According to LAK on r2SCAN geometries, AlSb (F-43m) with Si on 3.12% of the Sb sites (5.4×10²⁰ cm⁻³) (periodic array of neutral dopants, at the undoped r2SCAN+rVV10 lattice, no spin-orbit coupling) (remark: not checked against measurements) has a Fermi level below the valence band edge (undoped host with as many holes in rigid bands) of 0.180 eV and a density of states at the Fermi level (undoped host with as many holes in rigid bands) of 4.5e+21 per eV per cm³.
According to TASK on r2SCAN+rVV10 geometries, γ-InSe (R3m) doped with P on 3.12% of the Se sites (5.3×10²⁰ cm⁻³) (bulk layered crystal, periodic neutral dopants, site beside 3 In (lower half of its layer, along z), undoped r2SCAN+rVV10 lattice, site symmetry 3m, no SOC) (remark: not checked against measurements; another form is close in energy, and other methods may prefer it) has a Fermi level below the valence band edge (undoped host with as many holes in rigid bands) of 0.325 eV and a density of states at the Fermi level (undoped host with as many holes in rigid bands) of 2.8e+21 per eV per cm³.
At the TASK on r2SCAN geometries level, Tl-doped Si3Ge (P-4m2, 1.5×10²¹ cm⁻³, 12.5% of Ge sites substituted) (long-range-ordered alloy, regularly spaced neutral dopants, constrained to the pristine r2SCAN cell, no SO coupling) (remark: not checked against measurements) shows a Fermi level below the valence band edge of 0.442 eV and a Fermi level below the conduction band edge of 0.879 eV.
At the r2SCAN meta-GGA level, Li-doped CdTe (F-43m, 4.5×10²⁰ cm⁻³, 3.12% of Cd sites substituted) (neutral dopants in a periodic supercell, lattice constants fixed at the undoped r2SCAN+rVV10 values, without SOC) (remark: not checked against measurements) shows a Fermi level below the valence band edge of 0.121 eV and a Fermi level below the conduction band edge of 1.394 eV.
At the r2SCAN meta-GGA level, Sn-doped GaSb (F-43m, 5.5×10²⁰ cm⁻³, 3.12% of Sb sites substituted) (neutral dopants in a periodic supercell, lattice constants fixed at the undoped r2SCAN+rVV10 values, without SOC) (remark: not checked against measurements) shows a Fermi level below the valence band edge (undoped host with as many holes in rigid bands) of 0.254 eV and a density of states at the Fermi level (undoped host with as many holes in rigid bands) of 3.4e+21 per eV per cm³.
According to HSE06 on r2SCAN geometries, Mg-doped InAlP2 (P-4m2, 1.4×10²¹ cm⁻³, 12.5% of In sites substituted) (long-range-ordered alloy, regularly spaced neutral dopants, constrained to the pristine r2SCAN cell, no SO coupling) (remark: not checked against measurements) has a Fermi level below the valence band edge (undoped host with as many holes in rigid bands) of 0.306 eV and a density of states at the Fermi level (undoped host with as many holes in rigid bands) of 9e+21 per eV per cm³.
At the r2SCAN on r2SCAN+rVV10 geometries level, γ-InSe (R3m) with As on 2% of the Se sites (3.4×10²⁰ cm⁻³) (bulk layered crystal, periodic array of neutral dopants, site beside 3 In (in its layer's lower half, along z), at the undoped r2SCAN+rVV10 lattice, site symmetry 3m, no spin-orbit coupling) (remark: not checked against measurements; another form is close in energy, and other methods may prefer it) shows a Fermi level below the valence band edge (undoped host with as many holes in rigid bands) of 0.239 eV and a density of states at the Fermi level (undoped host with as many holes in rigid bands) of 2.4e+21 per eV per cm³.
At the TASK on r2SCAN geometries level, Be-doped InSb (F-43m, 2.3×10²⁰ cm⁻³, 1.56% of In sites substituted) (neutral dopants in a periodic supercell, lattice constants fixed at the undoped r2SCAN+rVV10 values, without SOC) (remark: not checked against measurements) shows a Fermi level below the valence band edge (undoped host with as many holes in jellium) of 0.134 eV.